First-principles data

DD-PBE0 on HSE06 geometries run on α-quartz germanium dioxide, Mg on the Ge site, charge -1, spin 1/2, about C2 symmetry, nucleus: O with 2 Ge at 1.74 to 1.75 Å, 2.93 Å from the atom with the most spin, mean of 2 alike finished: isotropic ¹⁷O hyperfine coupling a = 0.84 MHz, axial ¹⁷O hyperfine coupling b (A∥ = a + 2b) = -3.10 MHz, quadrupole coupling eQVzz/h of ¹⁷O = -7.78 MHz, net spin on the atom (in its Voronoi cell) = 0.015 electrons